Calculated properties

crystal & case & functional & remark & net Bader charge of the zinc atom in the ground state [e] & Bader charge on Zn in the core-hole state, including the charge of the hole [e] \\
\hline
clean a-InGaZnO₄ slab & surface Zn atom (bonded to 3 O, and to C of the adsorbate; 1.7 Å below the adsorbate-free surface's top heavy atom) beside intact adsorbed Pt(MeCp)Me3, coverage 0.86 per nm² & r2SCAN on r2SCAN+rVV10 geometries & one small patch, and a learned potential made the glass & 1.25 & 1.78 \\
fluorinated wurtzite ZnO(0001), with 5.6 bridging F per nm² & surface Zn atom (bonded to 3 O and F; 1.3 Å below the surface's top heavy atom; one of 6 alike) & r2SCAN on r2SCAN+rVV10 geometries & the slab has an unscreened polarization field & 1.30 & 1.89 \\